Computed values

surface obtained by adding 13.5 F atoms per nm² to pristine Si(100) with tilted dimers in p(2×2) order, one impact of a neutral 50 eV Ar atom, perpendicular incidence, aimed 0.1 Å off the highest Si atom, path 1.30 Å from F (0.8 Å above the top) and 1.50 Å from F (0.6 Å above the top), substrate at 0 K, at maximum force on the projectile / PBEsol on r²SCAN geometries (remark: not checked against measurements; one trajectory, not a mean) / potential energy change ΔE_pot from the resting slab and far-off projectile: 24.59 eV
a-Si3N4 with F and NH (rearranged structure), one impact of a neutral 50 eV Ar atom, polar angle 30° from the surface normal, flight line 1.59 Å from H 1.0 Å down from the top and 1.66 Å from N 1.8 Å down from the top, slab temperature 0 K, taken at the force maximum on the projectile / RPBE on r²SCAN geometries (remark: not checked against measurements; one trajectory, not a mean; a learned potential made the glass) / potential energy change ΔE_pot from the resting slab and far-off projectile: 22.41 eV